Simulation summary

formula & symmetry & case & functional & remark & result \\
\hline
intermetallic NbMo$_2$W & Ama2 & - & GGA-PBEsol & - & bulk modulus 260 GPa \\
CdCaOTe & P6$_3$mc & - & SG4 & - & bulk modulus 52 GPa \\
HfSe$_3$ (hafnium triselenide) & P2$_1$/m & +2.25% [100]/[010] shear strain & optB88-vdW & - & lowest optical phonon at the zone centre (negative if imaginary) 45.68 cm⁻¹ \\
intermetallic CuRh$_2$Al & Fm-3m & - & HSE & - & volume 12.9 Å³/atom \\
intermetallic Ag$_5$Sn & R32 & (10-10) biaxial strain, ε = +1.2% & r²SCAN & - & density of states within about 0.2 eV of the Fermi level 0.266 states/eV per atom; energy relative to the unstrained cell 1.849 meV/atom; mean in-plane stress, positive in tension 1.419 GPa \\
Si$_2$CN$_4$ & Aea2 & +1% equibiaxial strain in (001), other strain components zero & GFN1-xTB (tight binding) & - & energy relative to the unstrained cell 3.418 meV/atom; mean in-plane stress, positive in tension 3.761 GPa \\
intermetallic Mn$_4$Pd$_3$Cu & P4/mmm & - & PBEsol+DMFT & not the ground state & largest lasting moment of a d shell in the paramagnet 3.982 μB; largest instantaneous moment of a d shell 4.060 μB \\
SnHgCuAgS$_4$ & I-4 & - & MACE-MPA-0 (machine-learned potential) & - & volume 23.6 Å³/atom \\
intermetallic CaPd$_2$Sn & R-3m & [1-100] axis strained by +4.5%, remaining dimensions unchanged & r²SCAN & without LO-TO splitting & highest zone-center phonon 210 cm-1 \\
Mo2WAl & P4/mmm & - & GGA-PBEsol & - & bulk modulus 236 GPa \\
SrCaNF & R3m & - & PET-MAD-S 1.6 (machine-learned potential) & without LO-TO splitting & highest zone-center phonon 475 cm-1 \\
Ba$_2$CaLaSb$_2$ (barium calcium lanthanum antimonide) & P-4m2 & - & PET-MAD-S 1.6 (machine-learned potential) & doubtful: the cell is unstable against strain in DFT & shear modulus (Hill average) 18.81 GPa; Young's modulus (Hill average) 47.56 GPa; elastic constant C11 53.89 GPa; elastic constant C12 23.94 GPa; elastic constant C13 19.96 GPa; elastic constant C33 67.94 GPa \\